Simulation summary

r²SCAN molecular dynamics run on reconstructed OH-terminated amorphous InGaZnO₄ surface with 3.4 HF/nm² added, recoil ejection of Zn from the surface, kick along the outward normal to the Zn atom, which has 3 Zn-O and 1 Zn-F bonds to the surface and lies 1.29 Å below the highest atom, 1.16 nm² cell at 0 K, one trajectory after a recoil of 10.38 eV, the departing fragment being the kicked atoms with any ligands that hung on them, less any that have broken away (remark: may be off, as the trajectory didn't conserve energy well; a learned potential made the glass) finished: Δz(t = 194.8 fs) of the outgoing fragment = 3.51 Å, Δz(t = 221.8 fs) of the outgoing fragment = 4.02 Å, Δz(t = 251.83 fs) of the outgoing fragment = 4.51 Å, Δz(t = 285.1 fs) of the outgoing fragment = 5.01 Å
r²SCAN molecular dynamics run on β-Si₃N₄ (10-10), starting from the bare surface, with 3 O in place of 2 N at 6.0 per nm², recoil ejection of SiO3 from the surface, kick along the outward normal to the group SiO3 as a whole with ligands that it shared with its neighbours, which has 1 Si-O and 3 O-Si bonds to the surface and whose Si lies 2.42 Å below the highest atom, 1.32 nm² cell at 0 K, one trajectory after a recoil of 29.67 eV, the departing fragment being the kicked atoms with any ligands that hung on them, less any that have broken away finished: Δz(t = 78.81 fs) of the outgoing fragment = 3.51 Å, Δz(t = 117.92 fs) of the outgoing fragment = 4.84 Å, Δz(t = 119.51 fs) of the outgoing fragment = 4.87 Å, Δz(t = 127.41 fs) of the outgoing fragment = 5.02 Å, Δz(t = 164.07 fs) of the outgoing fragment = 5.51 Å
r²SCAN molecular dynamics run on Cl-modified MgO(100) (O → 2 Cl, 5.7 per nm²), initially bare, recoil ejection of MgCl from the surface, kick along the outward normal to the group MgCl as a whole with ligands that it shared with its neighbours, which has 5 Mg-Cl and 1 Cl-Mg bonds to the surface and whose Mg lies 1.42 Å below the highest atom, 1.41 nm² cell at 0 K, one trajectory after a recoil of 7.92 eV, the departing fragment being the kicked atoms with any ligands that hung on them, less any that have broken away finished: Δz(t = 10.16 fs) of the outgoing fragment = 0.51 Å, Δz(t = 21.25 fs) of the outgoing fragment = 1.05 Å, Δz(t = 32.84 fs) of the outgoing fragment = 1.57 Å, Δz(t = 43.04 fs) of the outgoing fragment = 2.01 Å, Δz(t = 56.55 fs) of the outgoing fragment = 2.54 Å, Δz(t = 70.92 fs) of the outgoing fragment = 3.03 Å
r²SCAN molecular dynamics run on initially clean Al(100) with 6.3 Cl atoms added per nm², recoil ejection of AlCl2 from the surface, 2.807 eV recoil of AlCl₂ as a whole along the outward surface normal, 2 Al-Cl bonds to the surface, Al 1.81 Å below the highest atom, 1.27 nm² cell, 0 K, single trajectory, departing fragment = kicked atoms plus any ligands still attached, minus any atoms that broke away finished: Δz(t = 23.28 fs) of the outgoing fragment = 0.52 Å, Δz(t = 50.49 fs) of the outgoing fragment = 1.00 Å, Δz(t = 97.24 fs) of the outgoing fragment = 1.52 Å, Δz(t = 186.84 fs) of the outgoing fragment = 2.01 Å, Δz(t = 330.98 fs) of the outgoing fragment = 2.50 Å
r²SCAN molecular dynamics run on initially bare monoclinic HfO2(-111), then modified (O replaced by 2 Br: 3.1 per nm²), recoil ejection of HfBr2 from the surface, kick along the outward normal to the group HfBr2 as a whole with ligands that it shared with its neighbours, which has 4 Hf-O and 3 Br-Hf bonds to the surface and whose Hf lies 2.50 Å below the highest atom, 1.31 nm² cell at 0 K, one trajectory after a recoil of 30.62 eV, the departing fragment being the kicked atoms with any ligands that hung on them, less any that have broken away finished: Δz(t = 114 fs) of the outgoing fragment = 3.56 Å, Δz(t = 137.74 fs) of the outgoing fragment = 4.01 Å, Δz(t = 168.04 fs) of the outgoing fragment = 4.53 Å, Δz(t = 197.65 fs) of the outgoing fragment = 5.01 Å, Δz(t = 233.07 fs) of the outgoing fragment = 5.50 Å, Δz(t = 271.27 fs) of the outgoing fragment = 6.00 Å
r²SCAN molecular dynamics run on α-cristobalite SiO₂(101) with 4.9 F per square nanometre, onto which 4.9 HF per square nanometre were added, recoil ejection of H from the surface, kick along the outward normal to the H atom and not to its ligands, which has 1 H-F bond to the surface or its ligands and lies 1.16 Å below the highest atom, 1.63 nm² cell at 0 K, one trajectory after a recoil of 7.445 eV, the departing fragment being the kicked atoms with any ligands that hung on them, less any that have broken away finished: Δz(t = 28.71 fs) of the outgoing fragment = 0.51 Å